O/Ir/Rh/Ir(111) by BEEF-vdW (Quantum ESPRESSO) (remark: may be unconverged) → work-function change Δφ at 1/4 monolayer 0.46 eV
Ru (10-11) grain boundary by r2SCAN (our DFT code, on a learned potential's structure) → specific GB resistivity γ 0.2692 fΩ m²
Σ5(210) tilt boundary in cobalt with hydrogen occupying interstices 2 and 3 and phosphorus replacing the large-volume host atom by PET-OMATPES (a learned potential) → ΔE_seg per defect -0.752 eV, EGB -1.12 J/m^2, GB expansion eGB 1.17 Å
oxygen on the (0001) face of scandium subjected to -4.5% strain by r2SCAN (our DFT code, free layers: 2, layers: 4) → energy of adsorption of oxygen at 1/4 ML surface coverage -6.56 eV, work-function change Δφ at 1/4 monolayer -0.07 eV, frequency of the oxygen vibration normal to the surface at 1/4 ML coverage 354 1/cm
W Σ9(114) grain boundary (structure 2) with substitutional Si at the loose site by r2SCAN (our DFT code, on a learned potential's structure) → specific GB resistivity γ 1.692 fΩ m²
oxygen adsorbed on -1.3%-strained Os(0001) with a subsurface Ru layer by BEEF-vdW (Quantum ESPRESSO) → energy of adsorption of oxygen at 1/4 ML surface coverage -2.42 eV, energy of adsorption of additional oxygen from 1/4 up to 1/2 monolayer coverage -2.06 eV, work-function change Δφ at 1/4 monolayer 0.13 eV, frequency of the oxygen vibration normal to the surface at 1/4 ML coverage 498 1/cm
Ga dopant occupying the Ge position surrounded by 8 Ti and 1 Si within amorphous Ti0.62(Si,Ge)0.38 in contact with Si0.5Ge0.5 (site 10 of sample 1) by a tunnelling model on HSE06 + SOC → log10 of the specific contact resistivity in Ω·cm² -8.85
N hopping along O-Si⁴⁺-O in amorphous SiO2, model A (around 53: Si-O-Si 132° and 145°) at +8.0% strain by PET-MAD (a learned potential) → defect formation energy E_form, taking the atom in crystalline silicon as the reference 2.24 eV, energy change ΔE of the diffusion jump 0.292 eV